First-principles data

1. amorphous InGaZnO4, Zn atom (bonded to 4 O at 1.96 to 2.07 Å), defect-free quenched configuration #7: LAK on r2SCAN geometries (remark: such values missed their lab check; a learned potential made the glass) ⁶⁷Zn quadrupole coupling C_Q (eQV_zz/h) 24.0 MHz